Computed values

At the HSE06 on r2SCAN geometries level, an O atom (bonded to 1 In, 1 Ga and 1 Zn at 1.79 to 2.11 Å) in low-density amorphous structure of InGaZnO4 at 5.24 grams per cubic centimetre (sample 7, generated by quenching, no defect introduced) (remark: such values missed their lab check; a learned potential made the glass) shows a C_Q(¹⁷O) of 5.79 MHz.